With r²SCAN on r²SCAN+rVV10 geometries, we obtain for a surface O atom (bonded to Hf, and to Ta of the adsorbate; accepting an H bond from O; level with the adsorbate-free surface's top heavy atom) beside the adsorbed product of the step O-H* + Ta(NtBu)(NEt2)3 → O-Ta(NtBu)(NEt2)2* + HNEt2 on hydroxylated monoclinic HfO$_{2}$ ($\bar{1}$11) facet with 2.3 terminal OH and 2.3 μ-OH groups per nm² (coverage 0.76 per nm²) (remark: the product may have lower forms) a ground-state q$_{Bader}$(O) of -1.18 e and an atoms-in-molecules (AIM) charge on O with the core vacancy present and its charge counted of -0.73 e.